Simulation summary

Crystal	System	Theory	Remark	net growth per cycle of cobalt at a deposition temperature of 100 °C [atoms/nm²]	net growth per cycle of silicon at a deposition temperature of 100 °C [atoms/nm²]	net growth per cycle of cobalt at a deposition temperature of 200 °C [atoms/nm²]	net growth per cycle of silicon at a deposition temperature of 200 °C [atoms/nm²]	net growth per cycle of cobalt at a deposition temperature of 300 °C [atoms/nm²]	net growth per cycle of silicon at a deposition temperature of 300 °C [atoms/nm²]
CoSi2 thermal ALD recipe (first pulse: Co(TMEDA)Cl2, second pulse: SiH2I2, substrate: Co/Si-terminated CoSi2(110))	doses: 10 Pa for 2 s then 100 Pa for 10 s, with 5 s purges, tmeda: tetramethylethylenediamine	a mean-field microkinetic model on RPBE//rev-vdW-DF2 (worse than guessing on published processes)	this model missed its lab check; growth from the precursor alone may be false; the model has no sink for the precursor's carbon, so any that stays limits growth; some by-products' volatility is assumed; no growth of CoSi2; that may be false, as this functional puts deposition too far uphill	0.00	0.00	0.00	0.00	0.0066	0.013